First-principles data

Calculations on the (100) surface of CaRhIrSn2 (No. 129) (film thickness 6.6 Å) with r2SCAN yield a mean NN distance of 2.698 Å, a z_max − z_min of the slab's atomic positions of 4.726 Å and a shortest interatomic contact of 2.523 Å.
With r2SCAN, we obtain for the (11-20) surface of AuCu5Sn6 (P-31m) (7.2 Å film) a mean NN distance of 2.563 Å, a z_max − z_min of the slab's atomic positions of 5.648 Å and a shortest interatomic contact of 2.507 Å.
With r2SCAN, we obtain for the (101) surface of Hf5RhSb2 (No. 140) (film thickness 9.8 Å) a mean NN distance of 2.733 Å, a z_max − z_min of the slab's atomic positions of 8.802 Å and a shortest interatomic contact of 2.533 Å.
Calculations on the (101) surface of MgHf4Zn (No. 123) (film thickness 12.2 Å) with r2SCAN yield a mean NN distance of 2.963 Å, a z_max − z_min of the slab's atomic positions of 11.05 Å and a shortest interatomic contact of 2.846 Å.
With PBEsol, we obtain for the (001) surface of AgSn2Bi (P21/m) (11.1 Å film) a mean NN distance of 2.939 Å, a z_max − z_min of the slab's atomic positions of 9.161 Å and a shortest interatomic contact of 2.884 Å.
With PBEsol, we obtain for the (010) surface of CsMgTlTe2 (No. 12) (film thickness 9.4 Å) a mean NN distance of 3.001 Å, a z_max − z_min of the slab's atomic positions of 7.741 Å and a shortest interatomic contact of 2.687 Å.
With r2SCAN, we obtain for the (001) surface of rock salt zirconium mononitride (film thickness 15.9 Å) a mean NN distance of 2.261 Å, a z_max − z_min of the slab's atomic positions of 13.90 Å and a shortest interatomic contact of 2.178 Å.
With r2SCAN, we obtain for the (11-20) surface of In3AlP4 (R-3m) (5.7 Å film) a mean NN distance of 2.597 Å, a z_max − z_min of the slab's atomic positions of 3.855 Å and a shortest interatomic contact of 2.411 Å.
With r2SCAN, we obtain for the (100) surface of Fe3Ni7 (C2/m) (12.4 Å film) a mean NN distance of 2.413 Å, a z_max − z_min of the slab's atomic positions of 11.01 Å and a shortest interatomic contact of 2.371 Å.
Calculations on the (0001) surface of TaMo6 (No. 166) (film thickness 19.1 Å) with r2SCAN yield a mean NN distance of 2.673 Å, a z_max − z_min of the slab's atomic positions of 17.87 Å and a shortest interatomic contact of 2.526 Å.
With PBEsol, we obtain for the (11-20) surface of iron (No. 191) (film thickness 5.7 Å) (remark: doubtful) a mean NN distance of 2.308 Å, a z_max − z_min of the slab's atomic positions of 4.069 Å and a shortest interatomic contact of 2.266 Å.
Calculations on the (100) surface of UVC2 (No. 62) (film thickness 13.8 Å) with PBEsol yield a mean NN distance of 2.086 Å, a z_max − z_min of the slab's atomic positions of 12.71 Å and a shortest interatomic contact of 1.895 Å.
With HSE06, we obtain for the (110) surface of PbBiO2Cl (No. 63) (film thickness 20.4 Å) a mean NN distance of 2.419 Å, a z_max − z_min of the slab's atomic positions of 18.90 Å and a shortest interatomic contact of 2.156 Å.
With r2SCAN, we obtain for the (10-10) surface of Sc3RhNi2Sn3 (No. 189) (film thickness 12.6 Å) a mean NN distance of 2.655 Å, a z_max − z_min of the slab's atomic positions of 10.91 Å and a shortest interatomic contact of 2.569 Å.
Calculations on the (100) surface of HgTl4S2 (No. 2) (film thickness 3.9 Å) with r2SCAN yield a mean NN distance of 2.850 Å, a z_max − z_min of the slab's atomic positions of 3.000 Å and a shortest interatomic contact of 2.749 Å.
Calculations on the (010) surface of triiron boride (No. 62) (film thickness 9.8 Å) with PBEsol yield a mean NN distance of 2.039 Å, a z_max − z_min of the slab's atomic positions of 8.938 Å and a shortest interatomic contact of 2.015 Å.
With r2SCAN+D3(BJ), we obtain for a 2D sheet of NbNiTe5 (No. 63) (thickness of 2 layers) a mean NN distance of 2.642 Å, a separation of the outermost nuclei along the surface normal of 11.19 Å and a mean interlayer d-spacing of 6.684 Å.
Calculations on a (001)-oriented slab of Ag4Cu5 (thickness ≈ 12 Å, indexed as {531} in the underlying cubic cell, Al substituted for the outermost Ag) with PBEsol yield a mean NN distance of 2.519 Å, a separation of the outermost nuclei along the surface normal of 10.14 Å and a nearest-neighbour separation between a substitutional atom and the host film of 2.428 Å.
With HSE06, we obtain for the (100) surface of LiBaGaP2 (No. 12) (film thickness 5.4 Å) a mean NN distance of 2.499 Å, a z_max − z_min of the slab's atomic positions of 3.427 Å and a shortest interatomic contact of 2.242 Å.
With PBEsol, we obtain for the (010) surface of PdSeI2 (No. 2) (film thickness 19.0 Å) a mean NN distance of 2.543 Å, a z_max − z_min of the slab's atomic positions of 18.35 Å and a shortest interatomic contact of 2.400 Å.
Calculations on the (100) surface of BaRh2Zn2 (No. 139) (film thickness 6.7 Å) with r2SCAN yield a mean NN distance of 2.611 Å, a z_max − z_min of the slab's atomic positions of 4.732 Å and a shortest interatomic contact of 2.401 Å.
With r2SCAN, we obtain for the (110) surface of Ti2WAl (No. 225) (film thickness 4.5 Å) a mean NN distance of 2.631 Å, a z_max − z_min of the slab's atomic positions of 2.622 Å and a shortest interatomic contact of 2.597 Å.
Calculations on a (001)-oriented slab of TbScGe (approximately 8 Å thick, with Y on the outermost Tb sites) with PBEsol yield a mean NN distance of 2.940 Å, a separation of the outermost nuclei along the surface normal of 5.277 Å and a nearest-neighbour separation between a substitutional atom and the host film of 3.027 Å.
Calculations on the (010) surface of Ba2HfOS3 (Immm) (5.0 Å film) with HSE06 yield a mean NN distance of 2.505 Å, a z_max − z_min of the slab's atomic positions of 3.603 Å and a shortest interatomic contact of 2.066 Å.
Calculations on the (001) surface of NbPt2Pd6 (C2/m) (17.7 Å film) with r2SCAN yield a mean NN distance of 2.723 Å, a z_max − z_min of the slab's atomic positions of 15.71 Å and a shortest interatomic contact of 2.683 Å.
Calculations on the (100) surface of CaFeNiSi2 (I-4m2) (9.7 Å film) with r2SCAN (remark: doubtful) yield a mean NN distance of 2.413 Å, a z_max − z_min of the slab's atomic positions of 8.137 Å and a shortest interatomic contact of 2.225 Å.
With PBEsol, we obtain for the (110) surface of Pb2Sn2SSe3 (P4mm) (9.0 Å film) a mean NN distance of 2.795 Å, a z_max − z_min of the slab's atomic positions of 5.944 Å and a shortest interatomic contact of 2.597 Å.
Calculations on the (001) surface of Y3Te2Se (No. 139) (film thickness 9.1 Å) with r2SCAN yield a mean NN distance of 2.859 Å, a z_max − z_min of the slab's atomic positions of 6.603 Å and a shortest interatomic contact of 2.672 Å.
Calculations on the (100) surface of Hf2Al (No. 140) (film thickness 13.5 Å) with r2SCAN yield a mean NN distance of 2.754 Å, a z_max − z_min of the slab's atomic positions of 11.58 Å and a shortest interatomic contact of 2.621 Å.
Calculations on the (001) surface of Pt8In (I4/mmm) (7.9 Å film) with r2SCAN yield a mean NN distance of 2.741 Å, a z_max − z_min of the slab's atomic positions of 6.571 Å and a shortest interatomic contact of 2.710 Å.
Calculations on the (11-20) surface of AgZn2Ga (R3m) (4.4 Å film) with PBEsol yield a mean NN distance of 2.588 Å, a z_max − z_min of the slab's atomic positions of 2.983 Å and a shortest interatomic contact of 2.575 Å.
With r2SCAN, we obtain for the (010) surface of ZrPt6Zn5 (No. 65) (film thickness 6.0 Å) a mean NN distance of 2.668 Å, a z_max − z_min of the slab's atomic positions of 4.409 Å and a shortest interatomic contact of 2.581 Å.